DFT results

formula & space group & case & method & remark & surface formation energy [J m-2] \\
\hline
Pt5Zn4Ga & P4/mmm & (110) surface, 8.0 Å film & DFT (PBEsol) & - & 1.73 \\
Pt2Pd7 & P-62m & (10-10) surface, 6.6 Å film & HISS & doubtful: it includes the strain energy of another functional's geometry & 1.47 \\
monoclinic TiSiO4 (0 0 1) surface & P2_1/c & 9.5 Å film & r2SCAN meta-GGA & - & 1.22 \\
rhombohedral RhAl3S6 (11-20) surface & R-3 & 12.0 Å film & SevenNet-l3i5+D3(BJ) (machine-learned potential) & - & 0.82 \\
MnAu3 & P63/mmc & (0001) surface, 9.4 Å film & optPBE-vdW & not the ground state; doubtful: it includes the strain energy of another functional's geometry & 0.93 \\
Y2CuAs2 & P63/mmc & (11-20) surface, 8.1 Å film & PET-MAD-S 1.6 (machine-learned potential) & - & 1.31 \\
Eu2CN2Cl2 & C2/m & (100) surface, 4.7 Å film & HSE12 & doubtful: it includes the strain energy of another functional's geometry & 0.64 \\
tetragonal SrPtGe3 (1 0 0) surface & I4mm & 9.0 Å film & PET-OMat-S (machine-learned potential) & - & 0.67 \\
FeCoNi & Pnma & (001) surface, 14.9 Å film & DFT (PBEsol) & - & 2.72 \\
orthorhombic Fe5Co6Al (0 0 1) surface & Immm & 11.9 Å film & HSE06 hybrid DFT & doubtful: it includes the strain energy of another functional's geometry & 2.80 \\
monoclinic SrZn2F6 (0 1 0) surface & C2/m & 8.0 Å film & N12 & doubtful: it includes the strain energy of another functional's geometry & 0.38 \\
cubic TiNb3 (1 1 0) surface & Fm-3m & 18.4 Å film & OFR2 & doubtful: it includes the strain energy of another functional's geometry & 2.10 \\